Fe3Ge2 [R-3m, #166]; MACE-MPA-0 (machine-learned potential); modulus of rigidity (Hill average): 60.57 GPa; VRH Young's modulus: 153.2 GPa; C11: 227.9 GPa; C12: 105.2 GPa; C13: 36.73 GPa; C33: 186.7 GPa
Sn5CdTe5Se [Cm, #8]; PET-MAD-S 1.6 (machine-learned potential); modulus of rigidity (Hill average): 10.92 GPa; VRH Young's modulus: 29.01 GPa; max. Γ phonon freq. (computed cell): 140.4 cm⁻¹; isotropic Poisson ratio (VRH): 0.328; polycrystalline longitudinal elastic wave velocity vl: 2.618 km/s; S-wave velocity of the polycrystalline material: 1.325 km/s
AgCu7 [P4/mmm, #123]; EAM (force field); modulus of rigidity (Hill average): 47.80 GPa; VRH Young's modulus: 128.9 GPa; C11: 232.8 GPa; C12: 80.74 GPa; C13: 124.8 GPa; C33: 156.4 GPa
Mo2IrNiGe2 [P-4m2, #115]; MACE-MPA-0 (machine-learned potential) (remark: doubtful: the cell is unstable against strain in DFT); modulus of rigidity (Hill average): 27.92 GPa; VRH Young's modulus: 80.16 GPa; C11: 225.4 GPa; C12: 223.5 GPa; C13: 178.5 GPa; C33: 255.4 GPa
PbSnO3 (lead metastannate) [R3c, #161]; GGA-PBEsol; modulus of rigidity (Hill average): 62.41 GPa; VRH Young's modulus: 161.5 GPa; C11: 237.2 GPa; C12: 119.3 GPa; C13: 74.69 GPa; C33: 186.7 GPa
TiVMoCo [P4mm]; MACE-MPA-0 (machine-learned potential); modulus of rigidity (Hill average): 57.13 GPa; VRH Young's modulus: 156.7 GPa; C11: 300.7 GPa; C12: 150.6 GPa; C13: 147.7 GPa; C33: 337.9 GPa
WZ indium monoarsenide; PET-OMat-S (machine-learned potential); modulus of rigidity (Hill average): 24.91 GPa; VRH Young's modulus: 63.61 GPa; C11: 82.55 GPa; C12: 35.03 GPa; C13: 23.41 GPa; C33: 98.27 GPa; vs experimental value: InAs (F-43m): shear modulus = 28 GPa, Young's modulus = 74 GPa
Cu2CoBr4 [I-42m, #121]; MACE-MPA-0 (machine-learned potential); modulus of rigidity (Hill average): 9.11 GPa; VRH Young's modulus: 23.33 GPa; C11: 27.60 GPa; C12: 10.95 GPa; C13: 14.94 GPa; C33: 22.75 GPa
Rh5Zn4Si [P4/mmm, #123]; SevenNet-0 (machine-learned potential); modulus of rigidity (Hill average): 55.61 GPa; VRH Young's modulus: 152.2 GPa; C11: 279.2 GPa; C12: 173.8 GPa; C13: 165.6 GPa; C33: 206.7 GPa
Mg3ZnV2O8 [R-3m, #166]; MACE-MPA-0 (machine-learned potential); modulus of rigidity (Hill average): 65.72 GPa; VRH Young's modulus: 172.8 GPa; max. Γ phonon freq. (computed cell): 730.2 cm⁻¹; mixing enthalpy with respect to Fd-3m Mg2VO4 and Fd-3m Zn2VO4: -2.667 meV/atom; isotropic Poisson ratio (VRH): 0.315; polycrystalline longitudinal elastic wave velocity vl: 7.789 km/s
Hg3STe2 [I-4m2, #119]; PET-OMat-S (machine-learned potential); modulus of rigidity (Hill average): 12.53 GPa; VRH Young's modulus: 33.71 GPa; C11: 59.16 GPa; C12: 19.09 GPa; C13: 31.80 GPa; C33: 44.20 GPa
ZrFe4SiGe [Cmmm, #65]; MACE-MPA-0 (machine-learned potential); modulus of rigidity (Hill average): 62.81 GPa; VRH Young's modulus: 166.9 GPa; max. Γ phonon freq. (computed cell): 370.4 cm⁻¹; mixing enthalpy with respect to P42/mnm ZrFe4Si2 and P42/mnm ZrFe4Ge2: 1.820 meV/atom; isotropic Poisson ratio (VRH): 0.328; polycrystalline longitudinal elastic wave velocity vl: 5.737 km/s
Mo3WS6 [Pm, #6]; SevenNet-l3i5 (machine-learned potential); modulus of rigidity (Hill average): 40.10 GPa; VRH Young's modulus: 105.3 GPa; max. Γ phonon freq. (computed cell): 402.5 cm⁻¹; mixing enthalpy with respect to P21/m Mo2S3 and P21/m W2S3: -0.711 meV/atom; isotropic Poisson ratio (VRH): 0.313; polycrystalline longitudinal elastic wave velocity vl: 4.734 km/s
Hf3Zr2C2N3 [I4mm, #107]; SevenNet-0 (machine-learned potential); modulus of rigidity (Hill average): 119.2 GPa; VRH Young's modulus: 307.2 GPa; C11: 393.4 GPa; C12: 200.0 GPa; C13: 131.1 GPa; C33: 474.6 GPa
Cs2SrZn2Se4 [C2/m]; GGA-PBEsol; modulus of rigidity (Hill average): 15.84 GPa; VRH Young's modulus: 39.41 GPa; isotropic Poisson ratio (VRH): 0.244; polycrystalline longitudinal elastic wave velocity vl: 3.082 km/s; S-wave velocity of the polycrystalline material: 1.794 km/s
Sn2Ge3Si [Cm, #8]; PET-MAD-S 1.6 (machine-learned potential); modulus of rigidity (Hill average): 32.45 GPa; VRH Young's modulus: 81.77 GPa; isotropic Poisson ratio (VRH): 0.260; polycrystalline longitudinal elastic wave velocity vl: 4.419 km/s; S-wave velocity of the polycrystalline material: 2.517 km/s; θD from the mean sound velocity: 280.7 K
Ag2ZnSiTe4 [I-4, #82]; GGA-PBEsol; modulus of rigidity (Hill average): 18.06 GPa; VRH Young's modulus: 48.44 GPa; C11: 67.88 GPa; C12: 42.86 GPa
La2PdPtSi2 [Pc, #7]; MACE-MPA-0 (machine-learned potential); modulus of rigidity (Hill average): 26.49 GPa; VRH Young's modulus: 71.66 GPa; max. Γ phonon freq. (computed cell): 281.4 cm⁻¹; mixing enthalpy with respect to I41md LaPdSi and I41md LaPtSi: -1.136 meV/atom; isotropic Poisson ratio (VRH): 0.353; polycrystalline longitudinal elastic wave velocity vl: 3.870 km/s
Sc3RuPt2 [P4/mmm, #123]; PET-OMAD-S (machine-learned potential); modulus of rigidity (Hill average): 55.17 GPa; VRH Young's modulus: 146.4 GPa; C11: 207.9 GPa; C12: 108.6 GPa; C13: 110.9 GPa; C33: 192.1 GPa
lithium niobate-type zinc metagermanate; GGA-PBEsol; modulus of rigidity (Hill average): 108.4 GPa; VRH Young's modulus: 278.7 GPa; C11: 402.4 GPa; C12: 171.1 GPa; C13: 126.9 GPa; C33: 316.7 GPa
ZrPdGe [P21/m]; PET-OMAD-S (machine-learned potential); modulus of rigidity (Hill average): 74.65 GPa; VRH Young's modulus: 191.7 GPa; isotropic Poisson ratio (VRH): 0.284; polycrystalline longitudinal elastic wave velocity vl: 5.259 km/s; S-wave velocity of the polycrystalline material: 2.889 km/s; θD from the mean sound velocity: 374.9 K
Cs3KAg2Sb2 [Pm, #6]; MACE-MPA-0 (machine-learned potential); modulus of rigidity (Hill average): 5.69 GPa; VRH Young's modulus: 15.15 GPa; isotropic Poisson ratio (VRH): 0.332; polycrystalline longitudinal elastic wave velocity vl: 2.245 km/s; S-wave velocity of the polycrystalline material: 1.127 km/s; θD from the mean sound velocity: 108.6 K
MgCd3S4 [P-43m]; PBEsol+D3(BJ); modulus of rigidity (Hill average): 14.81 GPa; VRH Young's modulus: 41.16 GPa; mixing enthalpy with respect to F-43m CdS and F-43m MgS: 0.212 meV/atom; isotropic Poisson ratio (VRH): 0.390; polycrystalline longitudinal elastic wave velocity vl: 4.386 km/s; S-wave velocity of the polycrystalline material: 1.865 km/s
Rb2Pt3Se4 [Fmmm, #69]; GGA-PBEsol; modulus of rigidity (Hill average): 7.97 GPa; VRH Young's modulus: 21.35 GPa; isotropic Poisson ratio (VRH): 0.340
AgCuAl3 [I4mm, #107]; EAM (force field); modulus of rigidity (Hill average): 33.08 GPa; VRH Young's modulus: 89.57 GPa; C11: 165.9 GPa; C12: 70.96 GPa; C13: 86.94 GPa; C33: 111.8 GPa
MnFe2Ni [P3m1, #156]; MACE-MPA-0 (machine-learned potential); modulus of rigidity (Hill average): 72.85 GPa; VRH Young's modulus: 186.5 GPa; C11: 258.7 GPa; C12: 121.9 GPa; C13: 47.78 GPa; C33: 317.6 GPa
SiGeS2Se2 [P21, #4]; SevenNet-l3i5+D3(BJ) (machine-learned potential); modulus of rigidity (Hill average): 9.19 GPa; VRH Young's modulus: 23.09 GPa; max. Γ phonon freq. (computed cell): 515.1 cm⁻¹; mixing enthalpy with respect to P21/c SiSSe and P21/c GeSSe: 3.28 meV/atom; isotropic Poisson ratio (VRH): 0.257
La2PbI2 [P-3m1, #164]; rVV10; modulus of rigidity (Hill average): 11.57 GPa; VRH Young's modulus: 29.94 GPa; C11: 47.44 GPa; C12: 18.39 GPa; C13: 15.84 GPa
PdTaF6 [C2/m, #12]; rVV10; modulus of rigidity (Hill average): 9.65 GPa; VRH Young's modulus: 25.52 GPa; isotropic Poisson ratio (VRH): 0.322
Sc3Pd2Cu [P-3m1]; MACE-MPA-0 (machine-learned potential); modulus of rigidity (Hill average): 36.37 GPa; VRH Young's modulus: 96.10 GPa; C11: 140.4 GPa; C12: 65.75 GPa; C13: 62.44 GPa; C33: 143.2 GPa
In7P6As [Cm, #8]; GFN1-xTB (tight binding); modulus of rigidity (Hill average): 23.73 GPa; VRH Young's modulus: 63.53 GPa; isotropic Poisson ratio (VRH): 0.339; empirically predicted hardness HV: 3.583 GPa
MgPb7Se8 [C2/m, #12]; GFN1-xTB (tight binding); modulus of rigidity (Hill average): 38.12 GPa; VRH Young's modulus: 99.64 GPa; isotropic Poisson ratio (VRH): 0.307